Computed values

Task: estimate the r²SCAN+rVV10 result for Er2MgSe4 spinel.
Answer: distance between the nearest magnesium and selenium atoms 2.58 angstrom and distance between the nearest erbium and selenium atoms 2.82 angstrom